| Crystal | Case | Functional | Remark | Result |
|---|---|---|---|---|
| (111)-oriented polar orthorhombic ZrO₂ (space group Pca2_1) between short-circuited (0001)-oriented ruthenium electrodes | 6 cation planes thick, hcp Ru strained to fit the film, abrupt single-domain model, polarization counted from cubic fluorite, with 1/2 N added for each outermost cation at its top interface, polarized away from the top interface, at the interface that the polarization points away from | r2SCAN+rVV10 | not checked against measurements | areal density of contacts from the film's N to the electrode's Ru 13.1 per nm²; shortest length of contacts from the film's N to the electrode's Ru 1.89 Å; mean length of contacts from the film's N to the electrode's Ru 1.95 Å; areal density of contacts from the film's O to the electrode's Ru 8.8 per nm²; shortest length of contacts from the film's O to the electrode's Ru 2.18 Å; mean length of contacts from the film's O to the electrode's Ru 2.24 Å |
| Ru(0001)/w-AlN(0001)/Ru(0001) junction in short circuit | 16 cation planes thick, hcp Ru strained to fit the film, abrupt single-domain model, at the interface that the polarization points away from | r2SCAN+rVV10 | not checked against measurements | areal density of contacts from the film's N to the electrode's Ru 12.0 per nm²; shortest length of contacts from the film's N to the electrode's Ru 2.17 Å; mean length of contacts from the film's N to the electrode's Ru 2.21 Å; areal density of contacts from the film's Al to the electrode's Ru 16.0 per nm²; shortest length of contacts from the film's Al to the electrode's Ru 2.81 Å; mean length of contacts from the film's Al to the electrode's Ru 2.90 Å |